Simulation summary

r²SCAN on HSE06 geometries predicts that the gallium-nitrogen pair (Ga$_{\mathrm{Si}}$–N$_{\mathrm{O}}$) in alpha-quartz silicon(IV) oxide (charge -1, spin 1/2, about C1 symmetry, nucleus: O with 2 Si at 1.60 to 1.62 Å, 2.68 Å from the atom with the most spin) (remark: in a test radical the isotropic part was over 25% off the all-electron value) has an isotropic ¹⁷O hyperfine coupling a of -4.86 MHz and an axial ¹⁷O hyperfine coupling b (A∥ = a + 2b) of -1.55 MHz.
ωB97M-V//ωB97X-D3(BJ) predicts that dissociative electron capture by gaseous SnCl$_{2}$I to give SnClI⁻ and atomic chlorine (remark: not checked against measurements) has a thermochemical threshold energy at 0 K of 0.23 eV.